First-principles data

Task: estimate the OFR2 result for SrAgTeF [P4/nmm, No. 129] (remark: doubtful: it includes the strain energy of another functional's geometry).
Answer: enthalpy of formation -1.99 eV atom⁻¹